[r²SCAN+rVV10] α-cristobalite SiO2(101) with 4.9 single silanols per nm², reaction O-HfBr3* + NH3 → O-HfBr2(NH2)* + HBr (co-reactant's ligand exchange; following O-H* + HfBr4 → O-HfBr3* + HBr; the grafted Hf is bonded to one O and one OH of the surface), 1.63 nm² cell: Bader charge of the reacting O atom at the transition state = -1.48 e, Bader charge of the reacting Hf atom at the transition state = 2.52 e, Bader charge of the reacting Br atom at the transition state = -0.37 e, Bader charge of the reacting N atom at the transition state = -1.31 e
[r²SCAN+rVV10] amorphous Al2O3 with 7.2 OH per nm², reaction O-H* + WCl5 → O-WCl4* + HCl at a full inhibitor layer of (dimethylamino)trimethylsilane (bound by SiMe3(NMe2) + H* → SiC3H9* + C2H7N; 2.7 per nm²), less one molecule per cell,, 1.11 nm² cell (remark: an unconfirmed saddle; one patch of a glass that a learned potential made; the slab has a lower form): Bader charge of the reacting O atom at the transition state = -0.96 e, Bader charge of the reacting H atom at the transition state = 0.45 e, Bader charge of the reacting W atom at the transition state = 2.37 e, Bader charge of the reacting Cl atom at the transition state = -0.50 e